Crystal  System  Theory  Remark  Mean length of the bonds involved in the stretch [Å]
α-cristobalite SiO2(101) surface with 4.9 single silanol groups per nm²  band of the antisymmetric Si-O stretch of O bonded to La and two Si (one mode per cell) at the reacting site after the step La-O-H* + Hf(NMe2)4 → La-O-Hf(NMe2)3* + HNMe2 (earlier: LaCp3 binds at O-H and loses Cp as CpH, then H2O replaces the grafted group's Cp with OH, releasing CpH (twice)), cell covering 1.6 square nanometres  rev-vdW-DF2  other bonds also changed, which the equation doesn't show; the product may have lower forms  1.648